DFT results

Calculations on GaTi15O32 (space group C2) with r2SCAN meta-GGA (remark: the magnetic order is undecided) yield a largest site-resolved magnetic moment of 0.15 Bohr magnetons, a μ_0M of 0.02 T and an abs((N_↑ − N_↓)/(N_↑ + N_↓)) at E_F of 73 %. With r2SCAN meta-GGA, we obtain for a Mn2HfAl(110) slab (space group Fm-3m) a surface energy per unit area of 1.70 J m⁻².